First-principles data

Task: estimate the transition-state theory on optB88-vdW//r2SCAN+rVV10 (no better than guessing on published processes) result for the initial uptake of isopropoxodimethylaluminium after the inhibitor (dimethylamino)trimethylsilane (100 Pa; a layer with a one-molecule gap in each cell wherever it stays) on clean Cu(111) vs. amorphous Al$_2$O$_3$ with 7.2 OH/nm² (precursor at 10 Pa) (remark: r2SCAN+rVV10 missed its lab check on sticking probabilities; first steps on ideal surfaces, not a film's selectivity; one patch of a glass that a learned potential made; the slab has a lower form; this approach missed its lab check on selectivity).
Answer: log10 of the uptake selectivity for Cu(111) over Al$_2$O$_3$ (ratio of rates) at 150 °C -0.1